First-principles data

When CoP2O6 (C2/c) (at 300 K) is calculated with r2SCAN+U, the lattice thermal conductivity is 5.2 W/(m K), the isotopically pure lattice thermal conductivity is 5.2 W/(m K), the lattice thermal conductivity in 100 nm grains is 4.2 W/(m K), the lattice thermal diffusivity is 2.3 mm²/s, the isochoric heat capacity is 2.30 MJ/(m³ K) and the heat capacity weighted anharmonic linewidth percent of frequency is 1.9.

We ran r2SCAN + spin-orbit coupling on hole carriers in Wadsley–Roth Nb$_{9}$VO$_{25}$ (remark: The holes are so heavy that they may hop rather than move in bands, which the calculation assumes) and found that its Seebeck coefficient at 300 K (doping 1e+18 per cm³) is 667 μV/K, its Seebeck coefficient at 300 K (doping 1e+19 per cm³) is 469 μV/K, its Seebeck coefficient at 300 K (doping 1e+20 per cm³) is 273 μV/K and its Seebeck coefficient at 300 K (doping 1e+21 per cm³) is 97 μV/K.

When Sc$_{2}$V$_{2}$O$_{7}$ (P-1, triclinic) is calculated with r2SCAN+U, the mean phonon frequency (Sc) is 269 cm-1, the mean phonon frequency (V) is 344 cm-1 and the mean phonon frequency (O) is 419 cm-1.

When AgAlS2 (Pna21) is calculated with r2SCAN, the elastic constant (C11) is 91.8 GPa, the elastic constant (C12) is 55.8 GPa, the elastic constant (C13) is 50.6 GPa, the elastic constant (C22) is 96.1 GPa, the elastic constant (C23) is 53.6 GPa and the elastic constant (C33) is 119 GPa.